1. monoclinic Si$_4$C$_3$Ge [Pm, monoclinic], +1% biaxial strain in the (001) plane: r²SCAN+D3(BJ)-ATM density of states N(E) averaged over approximately E$_F$ ± 0.2 eV 0.106 states/eV per atom
2. rhombohedral Zr$_3$Mo$_3$GaSn [R3, rhombohedral]: vdW-DF-cx density of states N(E) averaged over approximately E$_F$ ± 0.2 eV 1.112 states/eV per atom
3. ReMo2S3Se3, 2D sheet: DFT-PBEsol (remark: doubtful: the average over energy may be far from the value at the Fermi level itself, and can even change the other way) density of states N(E) averaged over approximately E$_F$ ± 0.2 eV 0.708 states/eV per atom
4. rhombohedral Co$_3$Pb$_2$ [R$\bar{3}$m, rhombohedral]: DFT (LDA) density of states N(E) averaged over approximately E$_F$ ± 0.2 eV 1.478 states/eV per atom, electron spin polarization in an energy window around E$_F$ -56.27 %, largest atomic spin magnetic moment 1.144 μB